Calculated properties

| Compound | System | Theory | Remark | Result |
|---|---|---|---|---|
| 180° domain wall on the (010) plane of Pca2_1 HfO2 | with the tetragonal pattern reversed and the polar layers in register, which is locally Pbca, strained across the polar axis by 0% along a and +3% along b | r2SCAN meta-GGA | not checked against measurements | domain-wall energy 0.0 mJ/m²; coherent domain-wall motion barrier per step, with O kept in its cation tetrahedron 580.1 mJ/m²; polarization discontinuity across the wall, O retained in its cation tetrahedron 95.7 μC/cm2 |
| 180° domain wall on the (010) plane of Pca2_1 Hf0.5Zr0.5O2 | with the tetragonal pattern reversed and the polar layers in register, which is locally Pbca, cations ordered in planes that alternate along a | LDA on r2SCAN+rVV10 geometries | not checked against measurements | domain-wall energy -32.9 mJ/m²; coherent domain-wall motion barrier per step, with O kept in its cation tetrahedron 526.7 mJ/m² |
| 180° domain wall on the (010) plane of Pca2_1 ZrO2 | ε_biax = -2% in the plane ⊥ polar axis, tetragonal pattern kept, polar layers shifted by ½ cell | r2SCAN+rVV10 | not checked against measurements | domain-wall energy 315.5 mJ/m²; coherent domain-wall motion barrier per step, with O kept in its cation tetrahedron 29.4 mJ/m²; zero-barrier field for whole-wall motion (T = 0 K, oxygen remaining in its tetrahedral cation cage) 1.9 MV/cm; polarization discontinuity across the wall, O retained in its cation tetrahedron 121.3 μC/cm2; excess length normal to the domain wall 9 pm |